First-principles data

When C1 Ge3 Si7 Sn3 (#8) is calculated with GGA-PBE, the V/N is 22.3 Å³/atom.
When the (010) surface of MgCd3O4 (Amm2) (13.0 Å film) is calculated with GGA-PBEsol, the calculated energy band gap is 0.55 eV.
When a neutral Ga-on-Al antisite in Li3Al2GaO6 (C2/m) (48-atom cell) is calculated with r²SCAN, the avg. 1NN radial relaxation around the defect (+ outward, − inward) is 0.058 Å and the maximum host-atom displacement is 0.059 Å.
We ran r²SCAN on Si6 Ta2 Zr1 (#21) and found that its E_form is -0.47 eV/atom.
When Co2 In1 N1 Ti1 (#123) is calculated with r²SCAN, the density of states within about 0.4 eV of the Fermi energy is 0.584 states/eV per atom, the spin polarization near the Fermi level is -32.42 % and the max. atomic spin moment ms is 1.397 Bohr magnetons.
When N3 Sc2 Zr1 (#71) is calculated with GGA-PBEsol, the E_form is -2.10 eV/atom.
When nitrogen incorporated on the silicon sublattice (site 3 of 3) in orthorhombic BaSi2 (#62) (1 out of 16) is calculated with SevenNet-0 (machine-learned potential), the substitution energy E_sub is 0.18 eV.
When InGaP2 (P3m1) is calculated with WC (remark: doubtful: it includes the strain energy of another functional's geometry), the E_form is -0.27 eV/atom.
We ran r²SCAN on the (0 1 0) O4 Ta1 W1 surface (#65) (7.0 Å thick film) (remark: doubtful) and found that its density of states within about 0.2 eV of the Fermi energy is 0.350 states/eV per atom.
When the (0 1 0) baddeleyite-type HfO2 surface (10.3 Å thick film) is calculated with HSE, the EA is 1.67 eV. Experimentally, HfO2 (phase not stated) has an electron affinity of 2.5 eV.
When Al5In3P6As2 (C2) is calculated with GFN1-xTB (tight binding), the ω_max(Γ) of the simulation cell is 416.8 cm-1 and the mixing energy relative to In4P3As and Al4P3As in the I212121 structure is -194.1 meV per atom.
We ran HSE06@PBE on the (0 0 1) NaCl-type NaBr surface (5.9 Å thick film) and found that its calculated Eg (direct) is 5.490 eV. In experiments on bulk NaBr (NaCl structure, Fm-3m), the band gap is 7.5 eV (approximate value).
When the (11-20) wurtzite ZnTe surface (#186) (8.7 Å thick film) is calculated with rev-vdW-DF2, the EA is 3.66 eV. Experimentally, ZnTe (F-43m) has an electron affinity of 3.5 eV (approximate value).
We ran optB88-vdW on a 2D form of Sb1 Sc1 Se1 Te2 (#8) (2-layer slab) (remark: doubtful) and found that its ionization potential (IP) is 4.98 eV.
When Ca2 Mn1 O6 Ti1 (#123) is calculated with GGA-PBEsol, the E_form is -2.80 eV/atom.
We ran WC on the (1 0 0) Cu1 K1 Mn1 S2 surface (#119) (5.8 Å thick film) and found that its total magnetic moment per atom is 0.88 μ_B/atom.
We ran DFT-LDA on the (10-10) surface plane of sederholmite (NiSe) (12.7 Å thick film) and found that its calculated energy band gap is 0.00 eV.
When selenium incorporated on the phosphorus sublattice in Al2 As1 P1 (#115) (1 out of 8) is calculated with TPSS (remark: doubtful: it includes the strain energy of another functional's geometry), the substitution energy E_sub is 0.70 eV.
When the (11-20) surface of BaCaGa4P4 (P-3m1) (3.9 Å film) is calculated with r²SCAN, the EA is 2.55 eV.
When the (1 0 0) Ni1 Si2 Zr1 surface (#31) (7.7 Å thick film) is calculated with DFT-LDA, the calculated energy band gap is 0.00 eV.
When a neutral nitrogen vacancy defect in Al1 N1 Ti2 (#63) (32-atom supercell, -0.5% in-plane biaxial strain, (10-10)-oriented in the ordered crystal's frame, pure-element reservoirs) is calculated with PET-OMAD-S (machine-learned potential), the energy of formation is 4.99 eV.
When a 2D form of Ga1 Se1 (#12) (3-layer slab) is calculated with r²SCAN+D3(BJ), the calculated Eg (direct) is 2.100 eV. Experimentally, bulk Ga1 Se1 (ε, P-6m2) has a smallest direct gap of 2.03 eV (single crystal, optical absorption).
When the (0 1 0) Nb1 P4 Ta1 surface (#8) (9.7 Å thick film) is calculated with GGA-PBEsol, the work function is 4.52 eV.
We ran rVV10 on selenium incorporated on the bromine sublattice (next to 1 Cr and 2 Cu) in Br4 Cr1 Cu1 (#10) (1 out of 16) and found that its unit-cell edge length a is 5.999 Å, its unit-cell edge length b is 3.706 Å, its lattice constant c is 6.716 Å, its doped-site bond distance d_avg, averaged over the 3 nearest neighbours is 2.423 Å and its change in cell volume per atom is 0.015 %.